Q: What does HISS give for a single H trapped at an O vacancy in amorphous Sn–Zn–O with an Sn:Zn cation ratio of 2:1 (E_F at the CBM, chemical potentials referenced to ½O2 and ½H2) (remark: a learned potential made the glass; not checked against measurements)?
A: The standard deviation over sites of the formation energy (charge +1) is 0.46 eV.

Q: What does HSE06 (relaxed in HSE06) give for amorphous gallium tin oxide (Ga:Sn = 1:1 in atomic ratio) with interstitial hydrogen (E_F at the CBM, referenced to ½H2) (remark: a learned potential made the glass; not checked against measurements; some of its traps are shallow in r2SCAN, and may ionise in a larger cell)?
A: The standard deviation over sites of the formation energy (charge -1) is 0.40 eV.